Simulation summary

Formula & System & Method & Result \\
\hline
the gas-phase addition MoO2(acac)2 + H2 → MoH(O)(acac)2(OH) & acac: acetylacetonate & ωB97X-D3(BJ) & Hirshfeld charge on Mo in the product 0.84 e \\
addition reaction MoO2F2 + Si2H6 → MoO(SiH3O)(SiH3)F2 in the gas phase & - & ωB97X-D3(BJ) & Hirshfeld charge on Mo in the product 0.91 e; Si Hirshfeld charge (reaction site, product) 0.42 e \\
gas-phase reaction MoO2Br2 + Si(OCH3)(OSiH3)3 → MoO(OSi(OSiH3)3)(CH3O)Br2 & second reactant: a molecular model of a methoxy group; surface modeled: silica & ωB97X-D3(BJ) & Hirshfeld charge on Mo in the product 0.89 e; Si Hirshfeld charge (reaction site, product) 0.58 e \\
gas-phase reaction MoOF4 + HOSiH2OSiH2OH → Mo(OSiH2OSiH2OH)(OH)F4 & second reactant: a molecular model of a pair of neighbouring silanols; surface modeled: silica & ωB97X-D3(BJ) & Hirshfeld charge on Mo in the product 1.09 e \\